an M-phase (P21/c) HfO2 (010) film with 6 layers of metal ions and vacuum on both sides (at -1.5% biaxial strain, bare) was studied in r2SCAN+rVV10 (remark: not checked against measurements; the k-mesh can miss a band edge), where its electron affinity (from the bulk band edge, mean of both faces) equals 3.73 eV.